Simulation summary

HSE06+SOC predicts that the junction between GaAs and In0.3125Al0.125Ga0.5625As0.4375P0.5625 on GaAs(001) has a conduction band offset (In0.3125Al0.125Ga0.5625As0.4375P0.5625 relative to GaAs) of 0.159 eV, a valence band offset (GaAs relative to In0.3125Al0.125Ga0.5625As0.4375P0.5625) of 0.269 eV, a calculated bandgap of GaAs of 1.30 eV and a calculated bandgap of In0.3125Al0.125Ga0.5625As0.4375P0.5625 of 1.73 eV.
a dielectric-dependent hybrid+SOC gives KTaO3/SrSn0.5Ti0.5O3 on SrTiO3(001) (remark: this method failed a lab check: barrier for electrons) a conduction band offset (SrSn0.5Ti0.5O3 relative to KTaO3) of 1.33 eV.
HSE06+SOC gives the junction between Ge and SiGe (Ge fraction 0.78125) on Ge(001) a conduction band offset (Si0.21875Ge0.78125 relative to Ge) of -0.0387 eV, a valence band offset (Ge relative to Si0.21875Ge0.78125) of 0.136 eV, a calculated bandgap of Ge of 0.716 eV and a calculated bandgap of Si0.21875Ge0.78125 of 0.813 eV.
HSE06+SOC gives Ge/In0.375Al0.25Ga0.375As0.5625P0.4375 on In0.25Al0.75As(110) (remark: this method failed a lab check: barrier for electrons) a conduction band offset (In0.375Al0.25Ga0.375As0.5625P0.4375 relative to Ge) of 0.329 eV.
HSE06+SOC gives the junction between InAlAs (In fraction 0.5625) and InP on InP(001) a conduction band offset (InP relative to In0.5625Al0.4375As) of -0.139 eV, a valence band offset (In0.5625Al0.4375As relative to InP) of 0.230 eV, a calculated bandgap of In0.5625Al0.4375As of 1.29 eV and a calculated bandgap of InP of 1.38 eV.
HSE06+SOC predicts that the junction between AlGaN (Al fraction 0.0625) and AlGaN (Al fraction 0.5625) on GaN(0001) has a conduction band offset (Al0.5625Ga0.4375N relative to Al0.0625Ga0.9375N) of 0.582 eV, a calculated bandgap of Al0.0625Ga0.9375N of 3.35 eV and a calculated bandgap of Al0.5625Ga0.4375N of 4.22 eV.
HSE06+SOC predicts that the junction between InGaSb (In fraction 0.0625) and In0.375Al0.25Ga0.375Sb on InAs(001) has a conduction band offset (In0.375Al0.25Ga0.375Sb relative to In0.0625Ga0.9375Sb) of 0.188 eV, a valence band offset (In0.0625Ga0.9375Sb relative to In0.375Al0.25Ga0.375Sb) of 0.00352 eV, a calculated bandgap of In0.0625Ga0.9375Sb of 0.516 eV and a calculated bandgap of In0.375Al0.25Ga0.375Sb of 0.708 eV.
a dielectric-dependent hybrid+SOC gives the junction between KNbO3 and PbZr0.75Sn0.25O3 on KNbO3(001) (remark: this method failed a lab check: barrier for electrons) a conduction band offset (PbZr0.75Sn0.25O3 relative to KNbO3) of 0.781 eV.
HSE06+SOC predicts that the junction between Al0.75Ga0.25As0.875Sb0.125 and In0.125Ga0.875As0.625Sb0.375 on InP(001) has a conduction band offset (In0.125Ga0.875As0.625Sb0.375 relative to Al0.75Ga0.25As0.875Sb0.125) of -0.433 eV, a valence band offset (Al0.75Ga0.25As0.875Sb0.125 relative to In0.125Ga0.875As0.625Sb0.375) of -0.490 eV, a calculated bandgap of Al0.75Ga0.25As0.875Sb0.125 of 1.52 eV and a calculated bandgap of In0.125Ga0.875As0.625Sb0.375 of 0.596 eV.
HSE06+SOC gives the junction between In0.25Ga0.75As0.875Sb0.125 and In0.375Al0.5Ga0.125As on In0.25Al0.75As(001) a conduction band offset (In0.375Al0.5Ga0.125As relative to In0.25Ga0.75As0.875Sb0.125) of 0.378 eV, a valence band offset (In0.25Ga0.75As0.875Sb0.125 relative to In0.375Al0.5Ga0.125As) of 0.428 eV, a calculated bandgap of In0.25Ga0.75As0.875Sb0.125 of 0.720 eV and a calculated bandgap of In0.375Al0.5Ga0.125As of 1.53 eV.
a dielectric-dependent hybrid+SOC predicts that the junction between Ba0.5Sr0.5TiO3 and SrTiO3 on KTaO3(001) (remark: this method failed a lab check: barrier for electrons) has a conduction band offset (SrTiO3 relative to Ba0.5Sr0.5TiO3) of 0.159 eV.
HSE06+SOC predicts that the junction between InGaAs (In fraction 0.5625) and InAlAs (In fraction 0.3125) on In0.625Al0.375As(001) has a conduction band offset (In0.3125Al0.6875As relative to In0.5625Ga0.4375As) of 0.801 eV, a valence band offset (In0.5625Ga0.4375As relative to In0.3125Al0.6875As) of 0.275 eV, a calculated bandgap of In0.5625Ga0.4375As of 0.540 eV and a calculated bandgap of In0.3125Al0.6875As of 1.62 eV.
a dielectric-dependent hybrid+SOC gives the junction between β-(In0.125Ga0.875)2O3 and β-Al0.75In0.5Ga0.75O3 on β-Al0.75In0.5Ga0.75O3(001) a conduction band offset (β-Al0.75In0.5Ga0.75O3 relative to β-(In0.125Ga0.875)2O3) of 0.264 eV, a calculated bandgap of β-(In0.125Ga0.875)2O3 of 4.74 eV and a calculated bandgap of β-Al0.75In0.5Ga0.75O3 of 4.94 eV.
HSE06+SOC predicts that the junction between InAsP (P fraction 0.375) and InGaAs (In fraction 0.875) on In0.875Ga0.125As(001) has a conduction band offset (In0.875Ga0.125As relative to InAs0.625P0.375) of -0.174 eV, a valence band offset (InAs0.625P0.375 relative to In0.875Ga0.125As) of -0.130 eV, a calculated bandgap of InAs0.625P0.375 of 0.644 eV and a calculated bandgap of In0.875Ga0.125As of 0.341 eV.
HSE06+SOC predicts that the junction between In0.875Ga0.125As0.375P0.625 and InP on InP(001) has a conduction band offset (InP relative to In0.875Ga0.125As0.375P0.625) of 0.193 eV, a valence band offset (In0.875Ga0.125As0.375P0.625 relative to InP) of 0.206 eV, a calculated bandgap of In0.875Ga0.125As0.375P0.625 of 0.985 eV and a calculated bandgap of InP of 1.38 eV.
HSE06+SOC gives the junction between AlGaN (Al fraction 0.1875) and In0.125Al0.8125Ga0.0625N on GaN(10−10) a conduction band offset (In0.125Al0.8125Ga0.0625N relative to Al0.1875Ga0.8125N) of 0.268 eV, a calculated bandgap of Al0.1875Ga0.8125N of 3.50 eV and a calculated bandgap of In0.125Al0.8125Ga0.0625N of 4.07 eV.
HSE06+SOC gives the junction between In0.9375Ga0.0625As0.9375Sb0.0625 and In0.75Al0.25As0.6875Sb0.3125 on InAs(001) a conduction band offset (In0.75Al0.25As0.6875Sb0.3125 relative to In0.9375Ga0.0625As0.9375Sb0.0625) of 0.449 eV, a valence band offset (In0.9375Ga0.0625As0.9375Sb0.0625 relative to In0.75Al0.25As0.6875Sb0.3125) of -0.113 eV, a calculated bandgap of In0.9375Ga0.0625As0.9375Sb0.0625 of 0.202 eV and a calculated bandgap of In0.75Al0.25As0.6875Sb0.3125 of 0.538 eV.
HSE06+SOC predicts that the junction between SiGe (Ge fraction 0.6875) and SiGe (Ge fraction 0.3125) on Si(110) has a conduction band offset (Si0.6875Ge0.3125 relative to Si0.3125Ge0.6875) of -0.0470 eV, a valence band offset (Si0.3125Ge0.6875 relative to Si0.6875Ge0.3125) of 0.402 eV, a calculated bandgap of Si0.3125Ge0.6875 of 0.492 eV and a calculated bandgap of Si0.6875Ge0.3125 of 0.848 eV.
a dielectric-dependent hybrid+SOC predicts that the junction between β-(Al0.625Ga0.375)2O3 and β-AlGaO3 on β-AlGaO3(−201) has a conduction band offset (β-AlGaO3 relative to β-(Al0.625Ga0.375)2O3) of -0.213 eV, a calculated bandgap of β-(Al0.625Ga0.375)2O3 of 6.65 eV and a calculated bandgap of β-AlGaO3 of 6.33 eV.
HSE06+SOC predicts that GaAs0.4375P0.5625/AlAs0.6875P0.3125 on GaAs(110) has a conduction band offset (AlAs0.6875P0.3125 relative to GaAs0.4375P0.5625) of -0.164 eV, a valence band offset (GaAs0.4375P0.5625 relative to AlAs0.6875P0.3125) of 0.483 eV, a calculated bandgap of GaAs0.4375P0.5625 of 1.66 eV and a calculated bandgap of AlAs0.6875P0.3125 of 1.98 eV.
HSE06+SOC gives the junction between AlGaAs (Al fraction 0.5625) and GaAs on Al0.9375Ga0.0625As(001) a conduction band offset (GaAs relative to Al0.5625Ga0.4375As) of -0.337 eV, a valence band offset (Al0.5625Ga0.4375As relative to GaAs) of -0.339 eV, a calculated bandgap of Al0.5625Ga0.4375As of 1.95 eV and a calculated bandgap of GaAs of 1.27 eV.
HSE06+SOC predicts that GaAs/In0.75Ga0.25As0.1875P0.8125 on GaAs(001) has a conduction band offset (In0.75Ga0.25As0.1875P0.8125 relative to GaAs) of -0.140 eV, a valence band offset (GaAs relative to In0.75Ga0.25As0.1875P0.8125) of 0.213 eV, a calculated bandgap of GaAs of 1.30 eV and a calculated bandgap of In0.75Ga0.25As0.1875P0.8125 of 1.38 eV.
HSE06+SOC predicts that the junction between InAlAs (In fraction 0.125) and AlAs on In0.0625Ga0.9375As(001) has a conduction band offset (AlAs relative to In0.125Al0.875As) of -0.0572 eV, a valence band offset (In0.125Al0.875As relative to AlAs) of 0.121 eV, a calculated bandgap of In0.125Al0.875As of 1.91 eV and a calculated bandgap of AlAs of 1.97 eV.
a dielectric-dependent hybrid+SOC predicts that the junction between β-Al0.25In0.5Ga1.25O3 and β-(Al0.125Ga0.875)2O3 on β-Ga2O3(010) has a conduction band offset (β-(Al0.125Ga0.875)2O3 relative to β-Al0.25In0.5Ga1.25O3) of 0.536 eV, a calculated bandgap of β-Al0.25In0.5Ga1.25O3 of 4.58 eV and a calculated bandgap of β-(Al0.125Ga0.875)2O3 of 5.24 eV.
a dielectric-dependent hybrid+SOC gives β-Al0.25Ga1.75O3/β-Al0.75In0.25GaO3 on β-Al0.25Ga1.75O3(001) a conduction band offset (β-Al0.75In0.25GaO3 relative to β-Al0.25Ga1.75O3) of 0.201 eV, a calculated bandgap of β-Al0.25Ga1.75O3 of 5.30 eV and a calculated bandgap of β-Al0.75In0.25GaO3 of 5.55 eV.
HSE06+SOC gives the junction between GaAsP (P fraction 0.8125) and AlGaP (Al fraction 0.4375) on Al0.4375Ga0.5625P(001) a conduction band offset (Al0.4375Ga0.5625P relative to GaAs0.1875P0.8125) of -0.247 eV, a valence band offset (GaAs0.1875P0.8125 relative to Al0.4375Ga0.5625P) of 0.414 eV, a calculated bandgap of GaAs0.1875P0.8125 of 2.07 eV and a calculated bandgap of Al0.4375Ga0.5625P of 2.23 eV.
a dielectric-dependent hybrid+SOC gives the junction between BaTiO3 and PbTiO3 on BaTiO3(001) (remark: this method failed a lab check: barrier for electrons) a conduction band offset (PbTiO3 relative to BaTiO3) of 0.0783 eV.
HSE06+SOC gives the junction between InGaAs (In fraction 0.75) and In0.5Ga0.5As0.1875P0.8125 on In0.5Al0.5As(001) a conduction band offset (In0.5Ga0.5As0.1875P0.8125 relative to In0.75Ga0.25As) of 0.538 eV, a valence band offset (In0.75Ga0.25As relative to In0.5Ga0.5As0.1875P0.8125) of 0.276 eV, a calculated bandgap of In0.75Ga0.25As of 0.450 eV and a calculated bandgap of In0.5Ga0.5As0.1875P0.8125 of 1.26 eV.
HSE06+SOC gives In0.1875Ga0.8125As0.375P0.625/GaAs0.5625P0.4375 on GaAs(001) a conduction band offset (GaAs0.5625P0.4375 relative to In0.1875Ga0.8125As0.375P0.625) of 0.0785 eV, a valence band offset (In0.1875Ga0.8125As0.375P0.625 relative to GaAs0.5625P0.4375) of -0.0955 eV, a calculated bandgap of In0.1875Ga0.8125As0.375P0.625 of 1.69 eV and a calculated bandgap of GaAs0.5625P0.4375 of 1.67 eV.
HSE06+SOC gives the junction between AlN and GaN on AlN(0001) a conduction band offset (GaN relative to AlN) of -1.42 eV, a calculated bandgap of AlN of 5.64 eV and a calculated bandgap of GaN of 3.32 eV. In experiments on the interface of GaN with AlN, the conduction band offset is 2.05 eV (in size, (0001) face).
HSE06+SOC predicts that the junction between In0.375Ga0.625P0.25Sb0.75 and GaSb on GaSb(001) has a conduction band offset (GaSb relative to In0.375Ga0.625P0.25Sb0.75) of 0.233 eV, a valence band offset (In0.375Ga0.625P0.25Sb0.75 relative to GaSb) of -0.106 eV, a calculated bandgap of In0.375Ga0.625P0.25Sb0.75 of 0.462 eV and a calculated bandgap of GaSb of 0.589 eV.
HSE06+SOC predicts that In0.5Al0.5As0.375P0.625/Al0.875Ga0.125As on GaAs(001) has a conduction band offset (Al0.875Ga0.125As relative to In0.5Al0.5As0.375P0.625) of -0.0484 eV, a valence band offset (In0.5Al0.5As0.375P0.625 relative to Al0.875Ga0.125As) of 0.0157 eV, a calculated bandgap of In0.5Al0.5As0.375P0.625 of 2.00 eV and a calculated bandgap of Al0.875Ga0.125As of 1.96 eV.